Crystal  Space group  System  Functional  Result
Mg2YCu2Ge2  R-3m, No. 166  point defect Sn_Ge, 1 of 8 replaced  r²SCAN+SOC  density of states within about 0.4 eV of the Fermi energy 0.206 states/eV per atom
SnGe4S3Te2(11-20) slab  R3m, No. 160  film thickness 8.1 Å  HSE06  calculated bandgap 1.20 eV
Si3C(11-20) slab  P-6m2, No. 187  film thickness 5.1 Å  r²SCAN  surface formation energy 0.80 J m-2
AgSnCl3(0001) slab  R-3, No. 148  film thickness 12.0 Å  MGGAC  E_vac − E_CBM 3.46 eV